First-principles data

Compound & System & Theory & Remark & ⁷¹Ga quadrupolar coupling constant C_Q [MHz] \\
\hline
low-density amorphous structure of InGaZnO4 at 5.53 grams per cubic centimetre & Ga atom (bonded to 4 O; 2.49 Å from the defect) at an O vacancy holding one H (charge +1; as H on metal; the missing O was bonded to 1 In and 2 Ga; nearest metals Ga at 1.7 Å, In at 2.2 Å, Ga at 2.5 Å, Zn at 3.0 Å and Ga at 3.5 Å) & LAK on r2SCAN geometries & such values missed their lab check; a learned potential made the glass & 18.6 \\